Computed values

At the r2SCAN level, a neutral Nb vacancy (site 4 of 5) in TaNb14Mo [P4/mmm] (32-atom cell, from the pure elements) shows a formation energy of 2.57 eV.
According to PBEsol, BaBrI [#189] has a compression modulus of 30 GPa.
At the PBEsol level, the (1 1 0) face of M-type gadolinium tantalate [#15] (14.4 Å thick layer) shows an E_vac − E_CBM of 2.32 eV.
At the HSE06 level, the (10-10) face of wurtzite manganese(II) selenide (3.6 Å thick layer) (remark: not the ground state) shows a VBM depth below vacuum of 5.28 eV.
At the HISS level, Pt substituting for Sn in Ca2SnO4 [Pbam] (1 in 4) shows a calculated largest energy gap near the Fermi level of 4.639 eV and a calculated HOMO-LUMO gap of 4.639 eV. Experimentally, undoped Ca2SnO4 (Pbam) has a band gap of 5.05 eV.
At the HISS level, the (1 1 0) face of inverse Heusler Fe2CoSi (7.8 Å thick layer) (remark: doubtful) shows a DOS near E_F (about ±0.2 eV) of 0.206 states/eV per atom and a DOS spin polarization near E_F of 38.50 %.
According to optB88-vdW, Cd substituting for Al (site 2 of 4) in Al4HfZr2C6 [R3m] (1 in 16) has a DOS near E_F (about ±0.4 eV) of 0.177 states/eV per atom.
At the r²SCAN+D3(BJ) level, the Cl_{Se} defect (site 2 of 3) in ordered HfSe1.5Te0.5 [#6] (1 out of 12) shows a substitutional energy of -0.41 eV.
At the r2SCAN level, the Pd_{Au}^{×} defect in Sc4RhPd2Au [#166] (32 atoms/cell) shows a DOS near E_F (about ±0.4 eV) of 0.601 states/eV per atom.
At the PBEsol level, the (10-10) face of layered LiMoO2 [#166] (6.4 Å thick layer) shows an E_surf of 2.14 J/m².
At the SOGGA11 level, LaTl2BiSe4 [#10] shows an atomic volume of 30.8 Å3/atom.
According to PBEsol, La2OS2 [#36] (remark: without LO-TO splitting) has a highest phonon wavenumber at q = 0 (without LO–TO splitting) of 387 cm⁻¹.
According to HSE06, the (0 1 0) face of TiVO4 [#11] (5.5 Å thick layer) has a nearest-neighbor distance averaged over all atoms of 1.776 angstrom, a height difference between the highest and lowest nuclei in the film of 4.927 angstrom and a shortest interatomic distance of 1.747 angstrom.
According to r²SCAN+rVV10, the (1 1 0) face of CoPt2Ni [#25] (4.3 Å thick layer) (remark: doubtful: it includes the strain energy of another functional's geometry) has an E_surf of 2.16 J/m².
At the vdW-DF2 level, the v_{Bi}^{×} defect in Na3Sr2CaSb2Bi [#38] (relative to the pure elements, supercell of 36 atoms) (remark: doubtful: it includes the strain energy of another functional's geometry) shows a formation energy of 3.08 eV.
At the SCAN+rVV10 level, the (10-10) face of Sr2CaAg6 [#191] (14.1 Å thick layer) shows a DOS near E_F (about ±0.2 eV) of 0.330 states/eV per atom.
At the r2SCAN level, Li3ZnSc8Ni4 [#139] shows an atomic volume of 18.0 Å3/atom.
According to optB88-vdW, the (1 0 1) face of BaRuP [#129] (3.7 Å thick layer) has an electron work function of 3.65 eV.
According to PET-MAD-S 1.6 (machine-learned potential), Tl5Br4I [I4/mmm] has a formation energy from the elements of -1.04 eV/atom.
According to r2SCAN, the Co_{Cu} defect in CaCuSn [#129] (1 out of 8) has a cell length a of 4.487 angstrom, a c of 6.912 angstrom, an average bond length at the dopant site (4 nearest neighbors) of 2.644 angstrom and a volume change per atom of -0.083 %.
According to HSE06, a neutral Sr vacancy in SrLa2InN [P4/mmm] (30-atom cell) has a DOS near E_F (about ±0.4 eV) of 0.428 states/eV per atom.
According to PBEsol+SOC, Eu2H3Br [#164] (remark: doubtful) has a largest atomic spin magnetic moment of 6.587 Bohr magnetons and a largest magnitude of the atomic orbital moment μ_L of 0.118 Bohr magnetons.
According to LDA, Nb2Si [#140] has a DOS near E_F (about ±0.2 eV) of 0.702 states/eV per atom.
At the mBEEF level, the Si_{Ge} defect in orthorhombic perovskite zinc metagermanate (1 out of 8) shows a calculated largest energy gap near the Fermi level of 2.812 eV and a calculated HOMO-LUMO gap of 2.812 eV.
At the r²SCAN+SOC level, the (1 0 0) face of ScHfTi2Sb2 [#107] (9.9 Å thick layer) shows a DOS near E_F (about ±0.2 eV) of 1.063 states/eV per atom.
At the r²SCAN+D3(BJ)-ATM level, MgSi2O5 [#63] shows a hole effective mass m_h* harmonically averaged over directions of 2.777 mₑ.
According to MEAM (force field), the (1 1 1) face of Fe (iron) [#225] (9.8 Å thick layer) has an E_surf of 2.09 J/m². Measurements on Fe (δ, Im-3m) find a mean surface energy of 1.91 J/m² (at melting point, in argon, zero creep).
According to HISS, the (101) surface of Y3CuZn2 [P4/mmm] (6.6 Å film) has a DOS near E_F (about ±0.2 eV) of 0.817 states/eV per atom.
At the PBEsol level, the Ir_{Ge} defect in MnCoGe [#194] (1 out of 12) shows a cell length a of 4.025 angstrom, a c of 4.999 angstrom, an average bond length at the dopant site (11 nearest neighbors) of 2.514 angstrom and a volume change per atom of -0.243 %.
At the r2SCAN level, the O_{i}^{×} defect in PdPtGe [#129] (relative to the pure elements, supercell of 24 atoms) shows a formation energy of -0.27 eV.
According to r²SCAN+SOC, the Zn_{Ga} defect in LaPdGa [#157] (1 out of 9) (remark: doubtful: it includes the strain energy of another functional's geometry) has a substitutional energy of 0.53 eV.
According to HSE06, the (1 0 0) face of Pd6SnTe2 [#107] (6.0 Å thick layer) (remark: doubtful: it includes the strain energy of another functional's geometry) has an E_surf of 0.89 J/m².